Calculated properties

Crystal & Symmetry & System & Method & Remark & Energy difference ΔE with respect to the P3m1 ordered configuration [meV/atom] \\
\hline
HfSeTe & C2/m & Cm configuration, 58% heteroatomic pairs & PET-MAD-S 1.6 (machine-learned potential) & doubtful: it includes the strain energy of another functional's geometry & -4.169 \\
Ge$_2$InSbTe$_5$ & P-3m1 & P-3m1 configuration, 0% heteroatomic pairs & SevenNet-0 (machine-learned potential) & doubtful: it includes the strain energy of another functional's geometry & 1.013 \\
NaAgCl$_2$ & R-3m & - & DFT-LDA & - & 2.682 \\
ordered Sc$_{0.5}$In$_{0.5}$N & R-3m & - & DFT (PBEsol) & - & 11.86 \\
AlBP$_2$ & Pmn2$_1$ & - & PET-OMat-S (machine-learned potential) & - & -73.11 \\
HfTiTaN3 & P-3m1 & P-3m1 order with 0% unlike pairs & optB88-vdW & doubtful: it includes the strain energy of another functional's geometry & 17.76 \\
Ga4Te3Se & P-3m1 & P-3m1 order with 0% unlike pairs & PBE+D3(BJ) & - & -0.033 \\